crystal  space group  system  method  remark  result
reaction MoO2(acac)2* → MoO(acac)2* + O* on Mo(110) precovered with 5.7 CH3 per nm²  -  1.75 nm² cell, acac: acetylacetonate  r2SCAN+rVV10//rev-vdW-DF2  the same calculation in rev-vdW-DF2 missed its lab check on clean surfaces' barriers; no saddle, and the path may rise further  E_max(proposed path) − E(adsorbed reactant) 0.26 eV; barrier along the proposed path, relative to the gas-phase reactant -4.08 eV
4H-SiC  P63mc  complex formed by substitutional S on the C site and a C self-interstitial, on the quasi-cubic site of C, net spin 1 μB at charge +3 and 0 μB at charge +2, in a metastable form at charge +2  HISS  the pair isn't bound at some charges; other motions may carry the capture; such barriers missed their lab check, and real ones can be far lower  Marcus barrier for conduction-band electron capture by the +3 charge state 1.14 eV
the aqueous cleavage of the Zr-O bond of Zr(OH)3-OZr(OH)3 (a cluster model of ZrO2) by F⁻  -  2 further explicit waters, etchant at 1 mol/L, a path on which the metal first binds the new group  B3LYP-D4/C-PCM  this method missed its lab check; the metal has fewer neighbors than in many solids, so may react far more easily than its film; the metal may hold too few waters; ωB97M-V's barriers on metals are below measured ones; forms with a further bridge, which can be much lower, were left out  free-energy increase ΔG at 25 °C between the two states identified by ωB97M-V as setting the barrier 50.4 kJ/mol
WO3 glass  -  reaction W-O + HCl → W-Cl + H-O of one molecule with one W-O bond, at one 1.93 Å bond picked as typical, with the attacked W bonded to 6 O, and the leaving O to 2 W at an angle of 109° to the bond  PBE0-D3(BJ) on r2SCAN+rVV10 geometries  a learned potential made the glass; its cells are open ones, with large voids; the attacked bond doesn't fully break  calculated band gap E_g at Γ for the transition structure 3.27 eV; calculated cell bandgap at the Γ point after the reaction 4.19 eV
amorphous ternary oxide containing indium and gallium in a mole ratio of 1 to 2  -  O atom (bonded to 1 In and 2 Ga; 3.60 Å from the defect) at interstitial H (charge -1; as H on metal; nearest metals Ga at 1.6 Å, Ga at 1.8 Å, Ga at 2.9 Å, Ga at 3.1 Å and In at 3.2 Å)  DFT (r2SCAN)  such values missed their lab check; a learned potential made the glass; usually not the lowest form at this charge; includes a lasting rearrangement of the glass  ¹⁷O quadrupolar coupling constant C_Q 5.31 MHz; η (EFG) 0.51
O vacancy with added 2 H near the interface of SiO2 on the polar faces of 4H-SiC  -  5.0 Å into the amorphous SiO2 from interface 1, the Si face, (0001), of 4H-SiC against SiO2  DFT (r2SCAN)  one site in one model; this method missed its lab check  Si-H bond length, charge state 0 1.461 Å; silicon–hydrogen harmonic stretching wavenumber, charge state 0 2339 cm⁻¹; anharmonic ν(Si-H), q = 0 2278 cm⁻¹; harmonic ν(Si-D) at q = 0 1683 cm⁻¹; anharmonic Si–D stretching-mode wavenumber (q = 0) 1651 cm⁻¹
unmodified platinum (111)  -  ordered monolayer of the thiol C12H23F3S (R-SH → RS* + ½ H2, R = 12,12,12-trifluorododecyl), 3.75 molecules per nm², 1 per cell  rev-vdW-DF2  this kind of calculation missed its lab check  SAM thickness (uncoated surface's top atom to molecules' top atom, H atoms excluded) 13.5 Å
cubic Ga3AlP4  P-43m  substitutional vanadium on the Ga site, an ordered alloy  r2SCAN with HSE06 band edges  such peaks were too low in GaN; this method missed its lab check on levels  PL peak position for radiative hole capture by the -1 charge state 1.65 eV
clean monoclinic HfO2(001) surface  -  surface Hf atom (bonded to 6 O, and to N of the adsorbate; 1.1 Å below the adsorbate-free surface's top heavy atom) beside reacted SiMe3(NHSiMe3) (split into C3H10NSi (on Hf) and C3H9Si (on O)), coverage 0.95 per nm²  HSE06 ΔSCF on r2SCAN+rVV10 geometries  its lab check passed, but had no case like this; the surface is metastable, as it has a lower form; its calibration, in a metal, may not carry over; other products may be lower; less sure for a transition metal in a compound  Hf 4f7/2 core ionization energy (relative to the vacuum level of the surface with no adsorbate, calibrated using one experimental peak) 21.90 eV
AlP:Si (F-43m, N_Si = 3.8×10²⁰ cm⁻³, 1.56% of Al sites)  -  periodic array of neutral dopants, at the undoped r2SCAN lattice, no spin-orbit coupling  HSE06 on r2SCAN geometries  not checked against measurements  E_F relative to the CB edge (undoped host, equal number of excess electrons, jellium countercharge) 0.245 eV
c-Si  -  complex formed by Ge at a substitutional site and Cu at an interstitial site, charge 0, spin 1/2, about C2v symmetry, nucleus: Si with 4 Si at 2.35 Å, 4.77 Å from the atom with the most spin, mean of 2 alike  DD-PBE0 on HSE06 geometries  probably depends on the cell's size; the isotropic part lacks core polarization  ²⁹Si isotropic hyperfine coupling constant -66.0 MHz; b(²⁹Si) (A∥ = a + 2b) -2.30 MHz
beta-Si3N4  -  complex formed by substitutional Ti on the Si site and H at an interstitial site, net spin 0 μB at charge +1 and 1 μB at charge 0, in a metastable form at charge 0  DD-r2SCAN  such barriers missed their lab check, and real ones can be far lower  height of the crossing point above the initial-state minimum in the configuration coordinate diagram, hole capture at q = 0 1.75 eV; Marcus barrier for valence-band hole capture by the 0 charge state 1.58 eV
an extra Na atom in amorphous GeSe  -  Fermi level at mid-gap  DD-PBE0 on r2SCAN geometries  not checked against measurements; a learned potential made the glass  thermodynamically stable charge state 1 e
interstitial Ge in amorphous Zr2Al2O7  -  charge +3, Fermi level at mid-gap, mean over cells' lowest sites  HSE06 on r2SCAN geometries  not checked against measurements; a learned potential made the glass  solution energy relative to a free Ge atom -2.13 eV
Cl solutes at the coherent Σ3 (112) twin, tilt axis [1-10], in bcc W  -  1.36 solute atoms per nm²  DFT (r2SCAN)  this method missed its lab check  min. E_seg, E(most stable segregation site) − E(most stable site in bulk W) -0.87 eV
Ga on Al's site near the interface of Al2O3 on Al0.25Ga0.75N(0001)  -  4.8 Å into the amorphous Al2O3 from interface 1, the Ga face, (0001), of Al0.25Ga0.75N against Al2O3, at a site bonded to 4 O  hybrid DFT (HSE06)  one site in one model  M_tot (spin) for charge state -2 0.00 μB; Ga–O bond length, the shortest bond of the Ga atom, in charge state -2 1.849 Å; intrinsic atomic orbital (IAO) partial charge of Ga in charge state -2 0.65 e